{"formula": "MgZnO2 (Pmc21) with Sb on 3.12% of the Mg sites (6.6×10²⁰ cm⁻³)", "case": "ordered alloy, periodic array of neutral dopants, at the undoped r2SCAN lattice, no spin-orbit coupling", "xc": "LAK on r2SCAN geometries", "remark": "not checked against measurements", "Fermi energy EF above the conduction-band minimum (CBM) [eV]": 0.593}
{"formula": "crystalline InGaZnO4 (R3m) at a substitutional V doping level of 1.4×10²¹/cm³ (Zn-site fraction 11.1%)", "case": "crystalline, Ga and Zn in distinct layers, ordered neutral dopants, lattice constants fixed at pristine r2SCAN values, SOC neglected", "xc": "TASK on r2SCAN geometries", "remark": "not checked against measurements", "EF − EC (rigid-band approximation, undoped host at the same electron concentration) [eV]": 1.249, "DOS(EF) of the pristine host under equivalent rigid-band electron doping [per eV per cm³]": 2.1e+21}